Calculated properties

| Formula | Symmetry | Functional | Modulus of elasticity in shear [GPa] | Young's modulus (Y) [GPa] |
|---|---|---|---|---|
| In2AlN3 | Cmc21 | DFT-r2SCAN | 77 | 200 |